DD-RSH-CAM run on tetragonal ordered AlSb0.5As0.5 (space group P-4m2), Br substitutional on Sb, ordered phase of the alloy finished: distance from the Br atom to its nearest neighbour, Al (charge 0) = 2.45 Å, displacement of the Br atom from the lattice site (charge 0) = 0.96 Å